According to r2SCAN+rVV10, AgHgSbSe<sub>2</sub>S in Cmc2<sub>1</sub>, #36 has a formation energy of -0.18 eV/atom.
According to r²SCAN, Y<sub>2</sub>Fe<sub>3</sub>Ir in R-3m, #166 has a maximum local magnetic moment of 2.82 Bohr magnetons, a J<sub>s</sub> of 0.76 T, an absolute DOS spin polarization at E<sub>F</sub> of 41 % and an energy of the lowest non-ferromagnetic order relative to the ferromagnetic state of 129 meV per magnetic atom.